DFT results

Calculations on the (10-10) surface of YbPdSn in P-62m (ending in Sn over Pd) with DFT-r2SCAN yield an E_vac − E_F of 4.39 eV.

Calculations on Sb on Si's site in CdSiSb2 in I-42d (in the growth that favours it most) with r2SCAN+rVV10 with HSE06 band edges (remark: further charges may be stable) yield a charge-state +1 formation energy (E_F at the VB maximum) of 0.14 eV, a charge-state 0 formation energy (E_F at the VB maximum) of 0.92 eV, a charge-state -1 formation energy (E_F at the VB maximum) of 1.64 eV, a charge-state -2 formation energy (E_F at the VB maximum) of 2.92 eV and a charge-state -3 formation energy (E_F at the VB maximum) of 4.20 eV.

Calculations on the (110) surface of Zn2GaO2N in Cmc21 (ending in ZnGaON over ZnGaON, from the bulk band edges) with DFT-r2SCAN yield a CBM depth below vacuum of 4.64 eV.

Calculations on a substitutional arsenic impurity at the sulfur site in 1T-PtS2 with r2SCAN+rVV10 with HSE06 band edges yield a (−/0) thermodynamic transition level above the valence band edge of 0.24 eV and a (−/0) thermodynamic transition level below the conduction band edge of 0.98 eV.

Calculations on Al on Mg's site in SrLaMgTaO6 in Pc with r2SCAN with HSE06 band edges (remark: further charges may be stable) yield a zero-phonon line for hole capture in charge state 0 of 4.95 eV, a reorganization energy for hole capture by the q = 0 defect of 1.05 eV, an average phonon energy for hole capture in charge state 0 of 67 meV, a lower bound to the Huang-Rhys S factor for hole capture at a centre in charge state 0 of 15.7, a classical hole capture barrier (q = 0) of 3.64 eV and a luminescence band maximum for radiative capture of a hole by the defect with charge 0 of 3.91 eV.

With r2SCAN+rVV10, we obtain for the (100) surface of La4N2Se3 in C2/c (ending in half a plane of Se over Se and La) a surface formation energy of 0.76 J m⁻².

Calculations on Zn migration by the vacancy mechanism in Zn2GeO4 in R-3 (charge: 2, path: the easiest) with r2SCAN on a learned potential's paths yield an E_m of 0.72 eV.

Calculations on an oxygen vacancy in gamma-Ca2SiO4 (8d site (0.16, 0.56, 0.3), growth conditions most favorable to the defect) with r2SCAN with HSE06 band edges (remark: further charges may be stable) yield an E_form (E_F at midgap) of 0.61 eV.